PBE run on O5WZr (C2, no. 5), C2 order finished: energy relative to the ordered Amm2 structure = -63.56 meV per atom
PBE run on ordered In0.5Ga0.5P0.75Sb0.25 (Amm2, no. 38), Pm order (remark: doubtful: it includes the strain energy of another functional's geometry) finished: energy relative to the ordered Amm2 structure = 3.726 meV per atom
HSE06 run on Al2As5B2In4Sb3 (C2, no. 5) (remark: doubtful: it includes the strain energy of another functional's geometry) finished: energy relative to the ordered Amm2 structure = -1.350 meV per atom
PET-OMat-S (machine-learned potential) run on ordered Sr0.5Ba0.5ZrO3 (Fm-3m, no. 225) finished: energy relative to the ordered Amm2 structure = 3.360 meV per atom
PET-MAD-S 1.6 (machine-learned potential) run on ordered In1.5Al0.5PN (Cm, no. 8) finished: energy relative to the ordered Amm2 structure = 29.18 meV per atom
PW91 run on Al3As4B (Amm2, no. 38), Pm order (remark: doubtful: it includes the strain energy of another functional's geometry) finished: energy relative to the ordered Amm2 structure = -0.006 meV per atom
LDA run on WFe2B3 (C2/m) (remark: doubtful: it includes the strain energy of another functional's geometry) finished: energy relative to the ordered Amm2 structure = 15.06 meV per atom
revPBE+D3(BJ) run on In3GaP4 (Amm2), C2 order finished: energy relative to the ordered Amm2 structure = -0.151 meV per atom
RPBE+D3 run on ordered AlP0.75As0.25 (Pm, no. 6) (remark: doubtful: it includes the strain energy of another functional's geometry) finished: energy relative to the ordered Amm2 structure = -0.697 meV per atom
PBE+D3(BJ) run on ordered Mg0.25Cd0.25Zn0.5O (C2, no. 5), C2 order (remark: doubtful: it includes the strain energy of another functional's geometry) finished: energy relative to the ordered Amm2 structure = -12.45 meV per atom
B3LYP run on KLaO6Ti2 (P4/mmm, no. 123) (remark: doubtful: it includes the strain energy of another functional's geometry) finished: energy relative to the ordered Amm2 structure = 25.63 meV per atom
rSCAN run on ordered Ta0.5Nb0.5B (Cc, no. 9) (remark: doubtful: it includes the strain energy of another functional's geometry) finished: energy relative to the ordered Amm2 structure = 0.355 meV per atom